Formula & Space group & Case & Theory & Computed E_gap [eV] \\
\hline
B₂AsSb & R3m & -3% uniaxial strain along [1-100] & evGW0@r2SCAN & 0.78 \\